Simulation summary

compound & space group & method & remark & net spin moment [Bohr magnetons per atom] \\
\hline
PrNi2B2C & No. 139 & r²SCAN & 4f moments left out & 0.00 \\
Zr4NiGa & No. 124 & r²SCAN & the magnetic order is undecided & 0.09 \\
Na4Cu3GaO8 & No. 12 & r2SCAN+U & - & 0.00 \\
Ag3Hg & No. 194 & r²SCAN & - & 0.00 \\
ScIrSi & No. 62 & r²SCAN & - & 0.00 \\
KLiTiF6 & P21/c & r²SCAN & - & 0.00 \\
Hf3BN2 & No. 71 & r²SCAN & - & 0.00 \\
Sc6MoO12 & R-3 & r2SCAN+rVV10 & - & 0.00 \\
TaVP & No. 62 & r²SCAN & - & 0.00 \\
trigonal GeSb4Te7 & P-3m1 & HSE06+D3 & - & 0.00 \\
Na3Bi2(BO3)3 & No. 14 & r2SCANh & - & 0.00 \\
PbSc2Se4 & No. 62 & r2SCAN+rVV10 & - & 0.00 \\
BeCdGe2P4 & No. 82 & r2SCANh & - & 0.00 \\
Sr3Cr2O7 & I4/mmm & r2SCAN+U & - & 0.00 \\
Pt6AuZn5 & No. 71 & r²SCAN & - & 0.00 \\
ilmenite sodium metabismuthate & - & HSE & - & 0.00 \\
Mg6WN8Se & No. 6 & r²SCAN & - & 0.00 \\
LiTaO3 (lithium metatantalate) & No. 62 & r²SCAN & - & 0.00 \\
Th3IrTe2 & C2/m & r2SCAN+rVV10 & - & 0.00 \\
ScNi2Al & Fm-3m & r²SCAN & - & 0.00 \\
Sr3Mg2Sb4 & No. 12 & r2SCAN+rVV10 & - & 0.00 \\
RbYTe2 & No. 194 & r²SCAN & - & 0.00 \\
LiIn3P2S2 & P-4m2 & r²SCAN & - & 0.00 \\
Cs2Se3 & No. 36 & r2SCAN+rVV10 & - & 0.00 \\